When a Rh-site vacancy in RhSi (rhodium monosilicide) in Pnma is calculated with r2SCAN + defect scattering theory (remark: not checked against measurements; only the initial slope, as a whole at.% may add far less), the orientationally averaged specific residual resistivity (dilute limit) is 88.1 μΩ cm per at.%, the dρ_0,a/dc (c → 0) is 179 μΩ cm per at.%, the Δρ0,b/c in the dilute limit is 27.6 μΩ cm per at.% and the c-axis residual resistivity per atomic percent in the dilute limit is 57.5 μΩ cm per at.%.
We ran ωB97M-V without VV10//ωB97X-D3(BJ) on gaseous c-C4F6 (name: hexafluorocyclobutene) and found that its molecular dipole moment is 1.42 D and its isotropic static electronic polarizability is 7.47 Å³.
When a Zn atom (with a share of the trapped electrons; neighbours O at 1.95, 1.99 and 2.02 Å; nearest metal Zn at 2.44 Å; 3.89 Å from the defect) at an O vacancy holding one H (charge -1; as H on metal; the missing O was bonded to 4 Zn; nearest metals Zn at 1.8 Å, Zn at 1.9 Å, Zn at 2.1 Å, Zn at 2.7 Å and Zn at 3.1 Å) in a-In-Zn-O (cation ratio In:Zn = 1:5) is calculated with r2SCAN meta-GGA (remark: such values missed their lab check; a learned potential made the glass; it may ionize in a larger cell; metals trap two of the electrons, and in HSE06 such forms are almost never as stable as charge +1), the ⁶⁷Zn C_Q is 24.8 MHz and the quadrupolar asymmetry parameter ηQ is 0.29.
When the aqueous cleavage of the Ge-Ge bond of GeH(GeH3)2-GeH3 (a cluster model of germanium) by OH⁻ (3 further explicit waters, etchant at 1 mol/L, direct path with no adduct) is calculated with PBE0-D3(BJ)/SMD//B3LYP-D4 (remark: this method missed its lab check; the change with temperature is unreliable; ωB97M-V's barriers for Ge and SiGe are far above those from measured etch rates), the log₁₀(k_TST/s⁻¹) per bond (80 °C, [etchant] = 1 M) is -5.3.
When the hydrolytic splitting of the silicon–oxygen bond of Si(CH3)3-OSi(CH3)3 with water as solvent (pure water, 3 explicit water molecules added, direct reaction, no adduct formed) is calculated with PBE0-D3(BJ)/SMD//B3LYP-D4 (remark: this method missed its lab check; the change with temperature is unreliable), the log10 of the per-bond transition state theory rate in s⁻¹ at 80 °C in pure H2O is -12.5 and the log10 of the per-bond transition state theory rate in s⁻¹ at 160 °C in pure H2O is -9.7.
When an Ir interstitial defect in m-hafnium(IV) oxide (net magnetization 0 μB (q = +1), 1 μB (q = 0)) is calculated with HISS (remark: one charge is never the lowest (negative U)), the offset ΔQ of the potential energy curve minima for charge states +1 and 0 is 6.35 amu^½ Å and the largest atomic displacement between the +1 and 0 charge states is 0.43 Å.
We ran RPBE on rescaled rev-vdW-DF2 geometries on the C54-TiSi2(111) slab with one Nb atom substituted at the Ti site 1.8 Å below its Si-terminated surface (unit cell with a < b < c) (remark: the same calculation in rev-vdW-DF2 missed its lab check on pure metals; the clean surface is partly reconstructed) and found that its Nb-for-Ti substitution energy vs. solid niobium and titanium is 0.12 eV.
When the gas-phase reaction Ti(NEtMe)(OMe)3 → Ti(OMe)3 + NEtMe is calculated with PBE0-D3(BJ) (remark: not checked against measurements), the bond strength as the dissociation enthalpy at T = 298 K is 278.4 kJ/mol and the reaction entropy at 298 K and 1 bar is 221 J/(mol K).
We ran r2SCAN meta-GGA on a substitutional Co impurity at the B site in cubic boron monoarsenide (net charge: -1, number of unpaired electrons: 3) and found that its distance between Co and its 4 nearest As neighbours is 2.22 Å and its longitudinal force constant ΦL(Co–As) for the 4 As atoms nearest to Co is 11.5 eV/Å².
When gas-phase Pd⁻ loss from Pd(OH)⁻ with OH as the neutral fragment is calculated with ωB97M-V//ωB97X-D3(BJ) (remark: not checked against measurements), the E_diss at 0 K is 3.16 eV.
When the (153) surface of TiN (titanium(III) nitride) in Fm-3m (unreconstructed, vicinal to N-ended (111), lowest-energy edge termination in PBEsol at midway chemical potentials, whose least coordinated atom is N with 3 neighbours, with 1 fewer N atom per period than the crystal and its terraces would have) is calculated with GGA-PBEsol (remark: not checked against measurements), the work function φ is 3.84 eV. Measurements on TiN (Fm-3m) find a work function of 3.75 eV.
When a substitutional Li impurity at the Ga site next to a N-site vacancy in wurtzite gallium mononitride in P63mc (net magnetization 0 μB (q = +1), 1 μB (q = 0)) is calculated with HISS + one-dimensional multiphonon theory with HSE06 coupling (remark: one charge is never the lowest (negative U); such values missed their lab check badly, and real capture can be far faster), the hole capture cross-section σp at 300 K via direct multiphonon emission, defect charge q = 0 before capture is 1.6e-17 cm².